Calculated properties

## SrAu₂In₂ (#139)
r2SCAN meta-GGA results
resistivity times mean free path along worst axis: 17.1 ×10⁻¹⁶ Ω m²

## Ni₂Ge (#129)
r2SCAN meta-GGA results
formation energy: -0.24 eV/atom
experimental value: Ni2Ge (Pnma): formation enthalpy = -26.3 kcal/mol (298 K)

## Pt₂SnS₃ (#164)
HSE06 hybrid DFT results
calculated band gap: 0.00 eV

## ScMgCu₄Zn₂ (#123)
r2SCAN meta-GGA results
formation energy: -0.16 eV/atom

## SrAu3Ge3 (P21/m)
r2SCAN meta-GGA results
volume: 23.6 Å³/atom

## RbK₂AlAs₂ (#72)
r²SCAN+rVV10 results
electrons per atom (filled shells, Rb 4p): 6.0
band centre from the valence band top (filled shells, Rb 4p): -12.44 eV
electrons per atom (filled shells, K 3p): 6.0
band centre from the valence band top (filled shells, K 3p): -14.80 eV
electrons per atom (filled shells, Al 3p): 1.9
electrons per atom (filled shells, As 4s): 1.6

## ZrNiGa (#189)
r2SCAN meta-GGA results
states at the Fermi level per eV per atom of its element (Zr 4d): 0.40
states at the Fermi level per eV per atom of its element (Ni 3d): 0.24
states at the Fermi level per eV per atom of its element (Ga 4s): 0.011
states at the Fermi level per eV per atom of its element (Ga 4p): 0.12

## LaYIn₂ (#225)
r2SCAN meta-GGA results
interband ε2 (3 eV): 9.2
interband ε2 (5 eV): 5.3

## CaMgGa₃ (#63)
r2SCAN meta-GGA results
volume: 21.6 Å³/atom

## TlIn₂PuI₆ (#146)
r²SCAN+U results
mean Bader basin volume (Tl): 34.5 Å³
mean Bader basin volume (In): 34.2 Å³
mean Bader basin volume (Pu): 23.3 Å³
mean Bader basin volume (I): 53.8 Å³

## ThCr2Si2-type KNi2Se2 (I4/mmm)
r2SCAN meta-GGA results
resistivity times mean free path along worst axis: 42.1 ×10⁻¹⁶ Ω m²
spin polarisation of current: -5 %

## Y₂Pd₃AlGe₄ (#115)
r2SCAN meta-GGA results
resistivity times mean free path along worst axis: 71.3 ×10⁻¹⁶ Ω m²